First-principles data

Calculations on La3AlO6 (space group R32) with SevenNet-l3i5 (machine-learned potential) (remark: without LO-TO splitting) yield a maximum zone-center phonon frequency (no LO-TO splitting) of 583 cm⁻¹.

Calculations on tetragonal NaMnWO4 (space group P4122, #91) with PBE+U yield a net magnetization of 0.57 μ_B/atom.